1. the gas-phase dissociative ionization e⁻ + Ta(NtBu)F → Ta(NtBu) + F⁺ + 2 e⁻: ωB97M-V//ωB97X-D3(BJ) (remark: not checked against measurements; spin-contaminated) thermochemical threshold energy at 0 K 23.57 eV
2. clean Ru(0001) surface, C atom (bonded to H and 2 C, and to Ru of the surface; one of 4 alike) of intact adsorbed MgCp2, adsorbed at a surface density of 0.99 × 10¹⁴ per cm²: RPBE ΔSCF on r2SCAN+rVV10 geometries (remark: not checked against measurements; partly dissociated, with a bond stretched by over 18%) core-level C 1s binding-energy shift (relative to C bonded to H, 2 C and Mg in gaseous MgCp2, after adding the adsorbate-free surface's work function) -0.98 eV
3. wurtzite-phase ZnO, unstrained: r2SCAN+rVV10 (remark: this method missed its lab check) optical permittivity perpendicular to c 4.39, optical permittivity along c 4.45
4. amorphous Al2O3 with 7.2 OH per nm², H2 adsorbed on a full inhibitor layer of butylphosphonic acid (bound by BuPO3H2 + OH* → PC4H10O3* + H2O; 5.4 per nm²), 1.11 nm² cell: optB88-vdW//r2SCAN+rVV10 (remark: r2SCAN+rVV10 missed its lab check on layers' densities and losses; one patch of a glass that a learned potential made; the reference surface relaxed to a lower form; the slab has a lower form) molecular adsorption energy (negative if bound) -0.11 eV
5. gaseous YO(OH)⁺, doublet, cation of: hydroxooxoyttrium: ωB97X-D3(BJ) harmonic wavenumber (mode 1 of 6 in ascending order) 130 cm-1, harmonic wavenumber (mode 2 of 6 in ascending order) 420 cm-1, harmonic wavenumber (mode 3 of 6 in ascending order) 487 cm-1, harmonic wavenumber (mode 4 of 6 in ascending order) 624 cm-1, harmonic wavenumber (mode 5 of 6 in ascending order) 746 cm-1, harmonic wavenumber (mode 6 of 6 in ascending order) 3925 cm-1
6. clean W(110) surface, reaction C5H13O2Si* + H2O → C5H14O2Si + OH* at a full inhibitor layer of trimethoxy(propyl)silane (bound by Si(nPr)(OMe)3 → SiC5H13O2* + CH2O* + ½ H2; 2.0 per nm²), slab cell with a surface area of 1.48 nm²: RPBE//r2SCAN+rVV10 (remark: r2SCAN+rVV10 missed its lab check on layers' densities and losses; the reference surface relaxed to a lower form) reaction energy (from the separated reactants to the separated products) -1.03 eV
7. Pd2Zn [Pnma, orthorhombic]: rev-vdW-DF2 shortest Pd-Pd distance 2.714 Å, shortest Pd-Zn distance 2.581 Å, shortest Zn-Zn distance 3.261 Å
8. Rh [Fm-3m, cubic], free-standing 1.76 nm thick (111) film, 8 atomic planes, ordered array of 8 F adatoms per nm² on the upper surface, at 300 K, current flow in the [1-21] direction: PBEsol on rescaled r2SCAN geometries (remark: not checked against measurements; for the clean film: the relaxation wasn't fully converged; for the clean film: functionals differ widely on its moments) ratio to the clean film's ballistic conductance (along the same crystal direction) 0.935
9. gaseous AsHI, name: hydridoiodoarsenic: ωB97X-D3(BJ) Hirshfeld charge on the As atom 0.10 e, Hirshfeld charge on the H atom -0.02 e, Hirshfeld charge on the I atom -0.08 e, Hirshfeld spin population on the As atom 0.84, Hirshfeld spin population on the H atom 0.02, Hirshfeld spin population on the I atom 0.14
10. Si(100) (2×1) reconstructed surface with every dimer atom capped by one H, reaction Si-H* + MoCp2H2 → Si-MoH2(C5H5)* + CpH (MoCp2H2 = bis(cyclopentadienyl)dihydridomolybdenum), 10 Pa gas pressure, 1.18 nm² cell: transition-state theory on rev-vdW-DF2//r2SCAN+rVV10 (remark: this method missed its lab check on sticking probabilities; a higher saddle may lie on the way; a lower path may exist; an upper limit; with estimated vibrations) log10 of the net rate per site in s⁻¹, ignoring competing reactions (150 °C) -12.1, log10 of the net rate per site in s⁻¹, ignoring competing reactions (250 °C) -9.8, log10 of the net rate per site in s⁻¹, ignoring competing reactions (350 °C) -8.3, log10 of the net rate per site in s⁻¹, ignoring competing reactions (450 °C) -7.1
11. the reaction SiH* → H* + Si* on Si/Ti-terminated C54-TiSi2(131) (axes a < b < c): rev-vdW-DF2 (remark: not checked against measurements) reaction energy (each species adsorbed separately) -0.06 eV
12. β-Ga2O3, As dopant on an O site, 4-fold Ga-coordinated O site, mean distance 2.01 Å, total magnetic moment 0 μB for q = +5 and 1 μB for q = +4: DFT-r2SCAN (remark: it has rearranged away from the named sites; the same atoms are lower as another defect; one charge is never the lowest (negative U); an unsure charge correction; the host also self-traps holes; such barriers missed their lab check, and real ones can be far lower) classical capture barrier from the configuration-coordinate curves (hole capture at charge +4) 0.02 eV
13. initially bare NiAl(110), after adsorbing 13.0 Br per nm², reaction 1/2 Br2(g) → Br(surface), 0.92 nm² cell: RPBE//r2SCAN+rVV10 (remark: r2SCAN+rVV10 missed its lab check; a rebuilt layer, which a real surface needn't reach) mean reaction energy (from zero up to this coverage) -1.09 eV, mean reaction energy (from 8.7 per nm² up to this coverage) -1.01 eV
14. gas-phase dissociation Ir(Me-amd)(C2H4)2 → Ir(Me-amd)(C2H4) + C2H4, Me-amd: N,N'-dimethylacetamidinato: PBE0-D3(BJ)//ωB97X-D3(BJ) (remark: not checked against measurements) bond dissociation energy at 0 K 2.20 eV
15. amorphous In-Ga-Zn oxide (In:Ga:Zn = 2:1:2), O atom (bonded to 1 Ga and 3 Zn; 3.35 Å from the defect) at an O vacancy (charge 0; the missing O was bonded to 1 In and 3 Zn; nearest metals Zn at 1.5 Å, Zn at 1.6 Å, In at 2.0 Å, Zn at 3.1 Å and Ga at 3.6 Å): LAK on r2SCAN geometries (remark: such values missed their lab check; a learned potential made the glass) quadrupole coupling C_Q of ¹⁷O -3.15 MHz
16. gas-phase reaction InHMe2 → InHMe + Me: ωB97M-V//PBE0-D3(BJ) (remark: not checked against measurements) bond dissociation enthalpy at 298 K 271.1 kJ/mol, Gibbs energy of reaction at 298 K and 1 bar 227 kJ/mol, Gibbs energy of reaction at 500 K and 1 bar 195 kJ/mol, Gibbs energy of reaction at 700 K and 1 bar 163 kJ/mol